interstitial O near SiO2 on the (0001) and (000-1) faces of 4H-SiC (0.7 Å into the amorphous SiO2 from interface 1, the Si face, (0001), of 4H-SiC against SiO2, bonded to 1 C + 1 Si at charge +2, bonded to 1 Si at charge -2) was studied in HSE06 (remark: one site in one model), where its net spin moment (charge state +2) equals 0.00 μB, its length of the O atom's shortest bond, to C (charge state +2) equals 1.253 Å and its intrinsic atomic orbital (IAO) charge of the O atom (charge state +2) equals -0.35 e.